Simulation summary

With PET-MAD-S 1.6 (machine-learned potential), we obtain for tetragonal Cu₈Ge [#139] ((001)-plane biaxial strain: -0.5%) an energy relative to the unstrained structure of 0.233 meV/atom and an average in-plane stress (tensile positive) of -0.640 GPa. With PET-OMat-S (machine-learned potential), we obtain for monoclinic Sn₃Ge₂Si₇ [#8] (ε_[001] = -1.2%, uniaxial) an energy relative to the unstrained structure of 0.865 meV/atom and a σ (uniaxial, tension positive) of -0.896 GPa. With PBEsol, we obtain for monoclinic La₂Mo₂C₃ [#12] ((100)-plane biaxial strain: -1.5%) an energy relative to the unstrained structure of 4.322 meV/atom and an average in-plane stress (tensile positive) of -2.825 GPa. Calculations on η2-AlCu ((001)-plane biaxial strain: +2.25%) with EAM (force field) yield an energy relative to the unstrained structure of 10.34 meV/atom and an average in-plane stress (tensile positive) of 5.158 GPa. With AM05, we obtain for tetragonal MgSc₂Fe [#123] ((001)-plane biaxial strain: -2%) an energy relative to the unstrained structure of 5.916 meV/atom and an average in-plane stress (tensile positive) of -2.305 GPa. With r²SCAN, we obtain for H4Hg2N2BrCl [Pmm2] (+1.2% biaxial strain in the (001) plane) an energy relative to the unstrained structure of 0.545 meV/atom and an average in-plane stress (tensile positive) of 0.559 GPa. With PET-OMat-S (machine-learned potential), we obtain for Sr2Pd2Al [Fdd2] (-1% biaxial strain in the (001) plane) an energy relative to the unstrained structure of 1.297 meV/atom and an average in-plane stress (tensile positive) of -0.836 GPa. With PET-OMat-S (machine-learned potential), we obtain for tetragonal TaMo₂B₂ [#127] (ε_biax = +2.4% in the (001) plane, all other strains zero) an energy relative to the unstrained structure of 25.04 meV/atom and an average in-plane stress (tensile positive) of 13.07 GPa.